Calculated properties

crystal; space group; system; theory; remark; result
CH₃C(C)OH* ⟶ CH₃C(C)O* + H* dissociation on the mixed Ru/Si-terminated (110) facet of RuSi (CsCl type); -; -; optB88-vdW//rev-vdW-DF2; not checked against measurements; reaction energy with each species adsorbed separately -0.14 eV
gas-phase release of a singly charged oxygen cation from ReOCl⁺ to form ReCl; -; -; ωB97M-V//ωB97X-D3(BJ); "not checked against measurements; a ground state's spin is unsure"; fragmentation energy at 0 K 11.08 eV
pentatungsten trisilicide; I4/mcm; Siᵢ; r²SCAN; not checked against measurements; defect formation energy (effective), E_f^eff, for the on-stoichiometry crystal at 300 °C 5.44 eV
P42/mnm SnO₂ containing 5.7×10²⁰ Mo atoms/cm³ in place of 2.08% of the Sn atoms; -; periodically repeated neutral dopants, lattice constants fixed at the undoped r2SCAN values, no SOC; r²SCAN; "not checked against measurements; one dopant per cell can't show mixed charge states; dopant states pin the Fermi level, so the carrier count is an estimate"; number of free electrons per dopant atom 0.18
amorphous InGaZnO4 with 6.9 OH per nm²; -; "reaction HfCl4 → HfCl4* (between the inhibitors) at a full inhibitor layer of (dimethylamino)trimethylsilane (bound by SiMe3(NMe2) + H* → SiC3H9* + C2H7N; 3.4 per nm²), less one molecule per cell,, 1.16 nm² cell"; optB88-vdW//r2SCAN+rVV10; "not checked against measurements; one patch of a glass that a learned potential made; the slab has a lower form"; ΔEr for forming the adsorbed products from the non-interacting reactants -2.07 eV
P42/nmc-phase ZrO₂ whose cation sites are 6.25% Ga and whose O sites are 1.56% vacant, the vacancies compensating the dopant; -; polar-phase (111) in-plane lattice, ε∥ = +1%, this phase in its lowest-energy epitaxial orientation, single quasirandom Zr₃₀Ga₂O₆₃ supercell; LDA; the same calculation in r2SCAN+rVV10 missed its lab check; "average low-frequency dielectric constant at constant strain 43.3; static permittivity normal to the film at fixed strain, with its fourfold axis at about 55° to the film's normal 33.4; smallest principal component of the clamped static dielectric tensor 20.7; intermediate principal static dielectric constant at constant strain 43.1; greatest principal value of the static relative permittivity tensor at zero strain change 66.1"
TiCl₄ adsorption on GaAs(110) bearing Ga–OH and As–H terminations, one per top atom; -; coverage 0.74 per nm², reacted: split into TiOCl3 (with O from the surface, unbound) and Cl (on Ga), 1 Ti-Cl bond opened; rev-vdW-DF2//r2SCAN+rVV10; "not checked against measurements; the surface is metastable, as it has a lower form; other products may be lower"; ΔE_ads, reactive, from the gas phase (exothermic < 0) -1.69 eV
gas-phase intermediate on the protolysis route from RhCl(PF₃)₂ + N₂H₄ to Rh(NH₂NH)(PF₃)₂ + HCl; -; S = 0, reacting bonds present: only the original H-N and the newly formed Rh-N; ωB97X-D3(BJ); -; "H–Cl distance (bond formed in the reaction) 2.00 Å; Mayer bond order of the H–Cl bond formed in the reaction 0.26"
two-atom system of uncharged Cl and Xe in free space; -; pair energy minus the sum of the isolated-atom energies, lowest state found; scalar-relativistic r2SCAN; not checked against measurements; "potential energy of interaction with the atoms 1.2 Å apart 84.53 eV; potential energy of interaction with the atoms 1.3 Å apart 57.66 eV; potential energy of interaction with the atoms 1.4 Å apart 39.27 eV; potential energy of interaction with the atoms 1.5 Å apart 26.93 eV; potential energy of interaction with the atoms 1.6 Å apart 18.63 eV; potential energy of interaction with the atoms 1.8 Å apart 8.856 eV"
aqueous reaction of the HF₂⁻ anion with Zn(OH)(H₂O)₂-OZn(OH)(H₂O)₂ (a model cluster for oxides of In, Ga, Zn or Sn, including IGZO and ITO) that breaks the Zn-O bond; -; 3 addl. explicit H2O, 1 M etchant, alt. path (not lowest found), ligand association at the metal first; r2SCAN-D4/SMD//B3LYP-D4; "this method missed its lab check; the metal has fewer neighbors than in many solids, so may react far more easily than its film; the metal may hold too few waters; ωB97M-V's barriers on metals are below measured ones; forms with a further bridge, which can be much lower, were left out"; Gibbs energy of activation at 25 °C taken as the largest increase from the reactants or any preceding minimum 49.2 kJ mol⁻¹
shorted FeCAP made of (001)-oriented Pca21 Hf₀.₅Zr₀.₅O₂ and Ni(110) electrodes; -; tFE = 8 cation layers, ordered alloy, Ni (FCC) strained to match the FE, single domain, abrupt metal/FE interfaces, P = 0 for cubic fluorite; PBEsol on r2SCAN+rVV10 geometries; "the same calculation in r2SCAN+rVV10 missed its lab check; includes any change in the interface's bonding"; change in electron Schottky barrier height on polarization reversal (P away from minus toward the electrode) -0.52 eV
SiO₂/Si₃N₄; -; "Si atom (bonded to 4 O at 1.61 to 1.63 Å; 1.7 Å into the amorphous SiO2 from the interface) in a stack"; PBEsol ΔSCF on HSE06 geometries; "atoms' shifts narrowly missed their lab check; one small model of the interface; the frozen core made Si's shifts 12% too large in test molecules; includes this model's interface dipole"; "ΔEB(Si 2p) referenced to the average line position inside the a-Si₃N₄ layer 1.39 eV; Si 2p binding energy shift without final-state screening, measured from the average line inside the amorphous Si₃N₄ 0.55 eV; screening contribution to the Si 2p binding energy shift relative to the average in the amorphous Si₃N₄ interior 0.84 eV"
α-cristobalite SiO2(101) with 4.9 single silanols per nm²; -; "band of the wag of NH2 bonded to Hf (mixed with the Hf-N stretch of NH2 bonded to Hf; one mode per cell) at the reacting site after the step O-HfCl3* + NH3 → O-HfCl2(NH2)* + HCl (earlier: HfCl4 binds at O-H and loses Cl as HCl), 1.6 nm² cell"; rev-vdW-DF2; "not checked against measurements; the product may have lower forms; less sure, as it couples to atoms that were held"; surface-normal component of the infrared intensity per cell 23 km/mol
elementary step RhI₂* → RhI* + I* at the Al/Rh-terminated (110) surface of RhAl; -; -; rev-vdW-DF2; this method missed its lab check; ETS − EIS, with the adsorbed reactant as initial state 0.55 eV
free-standing (010) slab of monoclinic (P21/c) ZrO₂ with 6 cation layers; -; 1 NH₃ adsorbed on each surface per 27 Å² cell; r2SCAN+rVV10; "not checked against measurements; sensitive to the arrangement of H; the k-mesh can miss a band edge"; Eea relative to the bulk conduction-band edge (mean of both sides) 2.52 eV
dissociation of an isolated ZnHCl molecule into ZnH and Cl⁻ upon capture of a free electron; -; -; CCSD(T)//ωB97X-D3(BJ); not checked against measurements; thermochemical onset at 0 K 1.18 eV
Si0.5Ge0.5(100)-(2×1), with one H on each dimer atom; -; reaction Si-H* + ZnEt2 → Si-ZnEt* + C2H6 (ligand exchange on a hydrogen-ended surface), 1.22 nm² cell; ωB97M-V//r2SCAN+rVV10; "not checked against measurements; one random arrangement of the alloy"; "adsorption energy before reaction, E(adsorbed) − E(separated) -0.59 eV; net reaction energy including product desorption, from separated reactants to separated products -1.07 eV; pre-desorption reaction energy, from separated reactants to adsorbed products -1.36 eV; energy required to desorb the gaseous product 0.29 eV"
wurtzite gallium nitride; P6₃mc; -; r²SCAN; -; phonon ω_max (156-site supercell, no LO/TO splitting) 742 cm^-1
SiH3OH adsorbed on Si-terminated Mo3Si(110); -; -; detailed balance with unit sticking on optB88-vdW//rev-vdW-DF2; the same calculation in rev-vdW-DF2 missed its lab check on binding energies; "log10 of the rate constant for desorption in s⁻¹ at 200 °C 2.8; log10 of the rate constant for desorption in s⁻¹ at 300 °C 5.3; log10 of the rate constant for desorption in s⁻¹ at 400 °C 7.1"
β-Si3N4; P63/m; O on N's site next to P on Si's site, charge +1, spin 1/2, on the N site with 3 Si at a mean 1.73 Å, about Cs symmetry, nucleus: P with 3 N at 1.65 to 1.66 Å, part of the defect and with the most spin; HSE; this charge is never the stable one; "spin-up minus spin-down electron count in the atom's Voronoi cell 0.535 electrons; s-orbital spin population in the atom's PAW sphere 0.096 electrons; p-orbital spin population in the atom's PAW sphere 0.232 electrons; Nd↑ − Nd↓ in the atom's PAW sphere 0.030 electrons"
the reaction CH3C(CH2)(CH3)NH2* → CH3C(CH)(CH3)NH2* + H* on Ru(0001); -; -; optB88-vdW//rev-vdW-DF2; the same calculation in rev-vdW-DF2 missed its lab check; ETS − EIS, with the adsorbed reactant as initial state 0.38 eV
silicon carbide; P6₃mc; (6,2) DSSF on (0001), 4H stacking, Zhdanov indices ordered towards the Si face, ε⊥ = −3%, negative for compression, with work against the corresponding constant stress counted; PBEsol on r2SCAN geometries; not checked against measurements; fault energy per unit area 1.3 mJ/m²
In-Ga-Zn oxide (amorphous, 1:2:1 metal atomic ratio); -; "Zn atom (neighbours O at 1.90 and 1.90 Å; H at 1.61 Å; nearest metal Zn at 2.89 Å; 1.61 Å from the defect) at an O vacancy holding two H (charge 0; as two H on metals; the missing O was bonded to 1 Ga and 3 Zn; nearest metals Zn at 1.7 Å, Zn at 1.9 Å, Zn at 1.9 Å, Ga at 2.4 Å and In at 3.5 Å)"; LAK on r2SCAN geometries; "such values missed their lab check; a learned potential made the glass; includes a lasting rearrangement of the glass"; "⁶⁷Zn quadrupolar coupling constant C_Q 50.1 MHz; EFG tensor asymmetry 0.19"
hydroxylated α-Al2O3(0001), with 15.3 bridging OH per nm²; -; band of the Mo-O stretch of O bonded to Mo (one mode per cell) at the reacting site after the step O-H* + MoOCl4 → O-MoOCl3* + HCl, 1.4 nm² cell; GGA-PBEsol; "not checked against measurements; the product may have lower forms; rough, from few k-points"; IR intensity per cell summed over both in-plane directions 120 km/mol
calcium-doped Hf₀.₅Zr₀.₅O₂ in the polar Pca2_1 phase, Ca on 3.12% of cation sites with compensating V_O on 1.56% of O sites; -; ε = 0% (biaxial), (111) film, Zr₁₆Hf₁₅CaO₆₃ SQS supercell, uniform P reversal along the tetragonal-mediated path; r2SCAN+rVV10; -; "mean anion travel with respect to the cation sublattice 0.531 Å; effective anion charge averaged over the switching path -1.97 e"
oxygen-deficient ferroelectric o-phase ZrO₂ (Pca2_1), uncompensated, O-site vacancy fraction 1.56%; -; Zr₃₂O₆₃ supercell, cell shape and volume relaxed to zero stress; r²SCAN; not checked against measurements; "average low-frequency dielectric constant at constant strain 25.8; average ion-clamped dielectric constant ε∞ 5.25; static dielectric constant along the long a axis at fixed strain 22.1; ε22(0), electronic plus ionic, at fixed strain 27.8; ε33^S (static, polar axis c) 27.6"
two-atom system of uncharged Ag and Hf in free space; -; lowest electronic state found, interaction energy divided by the bare nuclear Coulomb repulsion; scalar-relativistic r2SCAN; not checked against measurements; "screening function at an interatomic distance of 0.9 Å 0.00719; screening function at an interatomic distance of 1 Å 0.00486"
bare (110) face of tungsten; -; "reaction Ru(EtCp)2 → C14H17Ru* + H* (by C-H scission; Ru(EtCp)2 = bis(ethylcyclopentadienyl)ruthenium) at a full inhibitor layer of butanethiol (bound by BuSH → C4H9* + S* + ½ H2; 2.7 per nm²), less one molecule per cell,, in-plane cell area 1.48 nm², pressure of the gas 10 Pa"; transition-state theory on r2SCAN+rVV10; "not checked against measurements; with estimated vibrations"; "Arrhenius activation energy of the reaction from the adsorbed state at 250 °C 1.01 eV; base-10 logarithm of the Arrhenius A factor for reaction from the adsorbed precursor state in s⁻¹ at 250 °C 13.1; log10 k_fwd (k_fwd in s⁻¹, adsorbed reactant) at 250 °C 3.3; log10 of the reaction probability at 250 °C 0.0"
Pd3In; Pm-3m; -; GGA-PBEsol; not checked against measurements; "λe-ph 0.251; transport electron-phonon coupling constant λtr 0.256; Allen-Dynes logarithmic average phonon frequency 10.8 meV"
aqueous [Co(CH3O3S)(H2O)5]⁺; -; "octahedral, quartet, ligand bound by 1 sulfuryl O; ligand, in any protonation state: methanesulfonate"; ωB97M-V/SMD//B3LYP-D4 with no outer waters; -; "energy of the highest occupied molecular orbital -10.362 eV; lowest virtual orbital energy εL (possibly a diffuse state) 0.461 eV; gas-to-solution transfer energy (continuum solvent model) -368.3 kJ mol⁻¹; μ about the COM 15.41 D"
breakdown of CCCCC already adsorbed on iridium (111) into CCCC* and adsorbed C; -; -; RPBE//rev-vdW-DF2; -; ETS − EIS, with the adsorbed reactant as initial state 1.38 eV
the aqueous cleavage of the Si-O bond of SiF3-OSi(OH)3 (a cluster model of SiO2) by two HF; -; 3 further explicit waters, etchant at 1 mol/L, its parts already together, associative path; ωB97M-V/SMD//B3LYP-D4; this method missed its lab check; "ΔE_elec of the reactant complex vs. separated reactants -43.8 kJ mol⁻¹; electronic energy of TS1 (Si–F bond formation and H transfer) relative to the separated reactants -35.7 kJ mol⁻¹; electronic energy of formation of the first intermediate (adduct) from the isolated reactants -75.5 kJ mol⁻¹; electronic energy of the second transition state relative to the separated reactants (Si-F forms and H transfer) -48.4 kJ/mol; electronic energy of the second intermediate (adduct) relative to the isolated reactants -83.9 kJ mol⁻¹; TS3 electronic energy (H transfer, vs. free reactants) -70.3 kJ mol⁻¹"